Simulation summary

zinc-blende Si₀.₅Ge₀.₅ (space group F-43m), V_Si center, an ordered alloy, charge +1, spin 1/2, about C3v symmetry, nucleus: Ge with 3 Si at 2.40 to 2.42 Å, 3.78 Å from the atom with the most spin, mean of 3 alike by DD-PBE0 on HSE06 geometries (remark: sensitive to the k-mesh; rough, as it's sensitive to the k-mesh; the isotropic part lacks core polarization) -> a_iso(⁷³Ge) -19.6 MHz, ⁷³Ge dipolar hyperfine constant T (A∥ = a_iso + 2T) -1.86 MHz